Calculated properties

Formula, Space group, Case, Method, Remark, Result
AuCd5Pd2, Cmmm, -, PET-OMat-S (machine-learned potential), doubtful: it relaxed to a cell whose proportions differ from the given one's by over 8%; without LO-TO splitting, highest-frequency Γ mode without LO–TO splitting 165 cm^-1
Zr2P2TeSe, Imm2, -, MACE-MPA-0 (machine-learned potential), -, largest normal-mode wavenumber at the simulation cell's Brillouin-zone center 326.2 cm^-1
La2YScO6, P-6m2, -, r2SCAN+D3(BJ), -, volume per atom 19.5 A^3/atom
HfSe2I2, C2/m, -, r2SCAN+D3(BJ), -, formation energy -1.12 eV/atom
ordered Ga0.4Al0.6P, Cm, lattice fixed to that of Ga2Al3As5, DFT-r2SCAN, without LO-TO splitting, highest-frequency Γ mode without LO–TO splitting 394 cm^-1
ordered Cd0.5Mg0.5Se, Pmc21, -, PET-OMAD-S (machine-learned potential), -, formation energy -0.89 eV/atom
W2TiMoSe8, Pmm2, -, DFT (LDA), -, volume per atom 19.7 A^3/atom
NbCo2Cu, Fm-3m, -, DFT-HSE06, -, Voigt-Reuss-Hill Poisson ratio ν_VRH 0.331